First-principles data

When a gain peak (mostly the symmetric Si-H stretch of SiH3 bonded to Ge) in the infrared difference spectrum (after less before, reacting groups only, field normal to the surface, 20 cm-1 line width) of the step SiH4(g) → SiH3* + H* (at the two atoms of one dimer (bare Ge and bare Ge)) on Si(001)-(2×1) slab with the remaining surface sites passivated by hydrogen (slab model with a cell area of 2.4 nm²) is calculated with r2SCAN+rVV10 (remark: not checked against measurements; the product may have lower forms), the infrared intensity gained (per cell, as that of one line of the same height) is 29 km/mol.
When a gain peak (mostly the O-H stretch of OH bonded to Si) in the infrared difference spectrum (after less before, reacting groups only, field normal to the surface, 20 cm-1 line width) of the step Ga-O-H* + HfCl4 → Ga-O-HfCl3* + HCl (earlier: GaMe3 binds at O-H and loses Me as CH4, then H2O replaces the grafted group's Me with OH, releasing CH4 (twice)) on α-cristobalite SiO₂(101) surface with 4.9 single silanol groups per nm² (slab model with a cell area of 1.6 nm²) is calculated with r2SCAN+rVV10 (remark: not checked against measurements; the product may have lower forms), the infrared intensity gained (per cell, as that of one line of the same height) is 14 km/mol.
When a gain peak (mostly the umbrella of CH3 bonded to Si) in the infrared difference spectrum (after less before, reacting groups only, field normal to the surface, 20 cm-1 line width) of the step O-H* + O-SiMe2(NMe2)* → (O)2SiMe2* + HNMe2 (earlier: SiMe2(NMe2)2 binds at O-H and loses NMe2 as HNMe2) on α-Al₂O₃(0001) (hydroxylated, bridging OH: 15.3 nm⁻²) (slab model with a cell area of 1.4 nm²) is calculated with r2SCAN+rVV10 (remark: not checked against measurements; the product may have lower forms), the infrared intensity gained (per cell, as that of one line of the same height) is 29 km/mol.